First-principles data

Task: estimate the ωB97M-V//ωB97X-D3(BJ) result for the reactant complex of the gas-phase reaction Hf(N(CH3)2)3Cp + SiH3OH → Hf(N(CH3)2)3(OSiH3) + CpH (singlet; second reactant: a molecular model of a lone silanol, in its smallest model; surface modeled: silica) (remark: not checked against measurements).
Answer: enthalpy at 298 K relative to the separated reactants -59.2 kJ/mol

Q: What does r2SCAN-D4//ωB97X-D3(BJ) give for the intermediate complex on the reactant side of the transition state for the gas-phase insertion TaI$_{5}$ + SiCl$_{2}$ → Ta(SiCl$_{2}$I)I$_{4}$ (singlet) (remark: not checked against measurements)?
A: The enthalpy at 298 K relative to the separated reactants is -51.0 kJ/mol.

Task: estimate the PW6B95-D3(BJ)//ωB97X-D3(BJ) result for an intermediate of the gas-phase ligand exchange TiF4 + AlI3 → TiF3I + AlFI2 (singlet, with both the old and the new bonds) (remark: not checked against measurements).
Answer: enthalpy at 298 K relative to the separated reactants -77.8 kJ/mol

Q: What does r2SCAN-D4//ωB97X-D3(BJ) give for the entrance-channel complex of the gas-phase BCl$_{3}$ + SiCl$_{3}$ → BCl$_{2}$ + SiCl$_{4}$ abstraction (doublet) (remark: not checked against measurements)?
A: The enthalpy at 298 K relative to the separated reactants is -24.0 kJ/mol.

Task: estimate the r2SCAN-D4//ωB97X-D3(BJ) result for the reactant complex of the gas-phase reaction HN(CH3)2 + cyclo[NHSiH2NHSiH2] → CH3N(CH3)SiH2NHSiH2NH2 (singlet; second reactant: a molecular model of a silazane ring of two Si; surface modeled: silicon nitride) (remark: not checked against measurements; a structure keeps a stray imaginary mode).
Answer: enthalpy at 298 K relative to the separated reactants -34.4 kJ/mol

Q: What does ωB97M-V//ωB97X-D3(BJ) give for an intermediate of the gas-phase ligand exchange Rh(acac)(cod) + AlH3 → RhH(cod) + AlH2(acac) (singlet, with both the old and the new bonds; acac: acetylacetonate, cod: 1,5-cyclooctadiene) (remark: not checked against measurements)?
A: The enthalpy at 298 K relative to the separated reactants is -145.5 kJ/mol.

Task: estimate the r2SCAN-D4//ωB97X-D3(BJ) result for the product complex of the gas-phase ligand exchange Al(CH3CH(CH3)O)(CH3)2 + SiH2Cl2 → Al(CH3)2Cl + SiH2ClOCH(CH3)2 (singlet) (remark: not checked against measurements).
Answer: enthalpy at 298 K relative to the separated reactants -119.5 kJ/mol

Task: estimate the PBE0-D3(BJ)//ωB97X-D3(BJ) result for the reactant complex of the gas-phase oxidative addition RhCp + CH4 → RhH(CH3)Cp (triplet) (remark: not checked against measurements).
Answer: enthalpy at 298 K relative to the separated reactants -43.5 kJ/mol

Task: estimate the r2SCAN-D4//ωB97X-D3(BJ) result for the reactant-complex minimum on the gas-phase potential energy surface for the oxidative addition RhCl(PF3) + CH3CH2I → Rh(C2H5)ClI(PF3) (S = 1) (remark: not checked against measurements).
Answer: enthalpy at 298 K relative to the separated reactants -84.4 kJ/mol

Task: estimate the r2SCAN-D4//ωB97X-D3(BJ) result for an intermediate of the gas-phase oxidative addition Ru(dmbd)(CO)2 + HCl → RuH(dmbd)Cl(CO)2 (singlet, with both the old and the new bonds; dmbd: 2,3-dimethylbutadiene) (remark: not checked against measurements).
Answer: enthalpy at 298 K relative to the separated reactants -39.5 kJ/mol

Task: estimate the PBE0-D3(BJ)//ωB97X-D3(BJ) result for the pre-reaction complex of the gas-phase ligand exchange WF$_{6}$ + AlI$_{3}$ → WF$_{5}$I + AlFI$_{2}$ (singlet) (remark: not checked against measurements).
Answer: enthalpy at 298 K relative to the separated reactants -24.3 kJ/mol

Task: estimate the PW6B95-D3(BJ)//ωB97X-D3(BJ) result for the reactant complex of the gas-phase abstraction Ru(cymene)(tmm) + OH → Ru(cyclo[C(CH(CH3)2)CHCHC(CH2)CHCH])(tmm) + H2O (doublet; cymene: p-cymene, tmm: trimethylenemethane) (remark: not checked against measurements).
Answer: enthalpy at 298 K relative to the separated reactants -140.1 kJ/mol